DFT results

crystal  symmetry  system  method  remark  electronic DOS in a window of about ±0.2 eV centered on the Fermi energy [states/eV per atom]
(001)-oriented fcc copper surface  -  10.7 Å film  DFT (LDA)  doubtful  0.329
(001)-oriented CoWP surface  Pnma  10.0 Å film  vdW-DF  doubtful: the average over energy may be far from the value at the Fermi level itself, and can even change the other way  0.614